crystal & symmetry & method & assured valence-band Fermi surface complexity factor Nv*K* from HSE06 & assured hole DOS mass mdh calculated with the HSE06 hybrid functional [m0] & electron complexity factor (HSE06) & minimum eigenvalue of the electron effective mass tensor at the HSE06 level [m0] & HSE06 electron effective mass along the heaviest direction [m0] & minimum vertical separation between the two lowest conduction bands near the CBM (HSE06) [eV] \\
\hline
LiZnInAsP & Pmm2 & HSE & 2.1 & 0.40 & 0.9 & 0.09 & 0.12 & 0.60 \\
strontium lead selenide SrPbSe2 & R-3m & HSE & 0.9 & 0.33 & 1.1 & 0.19 & 0.69 & 1.43 \\
calcium cadmium phosphide CaCd2P2 & P-3m1 & HSE & 1.3 & 0.69 & 0.9 & 0.14 & 0.19 & 0.19 \\
calcium lead selenide CaPbSe2 & R-3m & HSE & 0.9 & 0.27 & 1.1 & 0.19 & 0.61 & 1.4 \\
PbAuF5 & C2/c & HSE & 2.1 & 3.38 & 1.8 & 0.78 & 10.4 & 0.50 \\
potassium bismuth selenide KBiSe2 & R-3m & HSE & 19.1 & 10.30 & 1.6 & 0.17 & 1.52 & 1.71 \\